Simulation summary

Crystal; Symmetry; Method; Result
Al₂MoO₆; #136; PBE; formation energy per atom -2.5 eV atom⁻¹
Li₄CaCdSn₂; #166; PBEsol; calculated bandgap energy 0.0 eV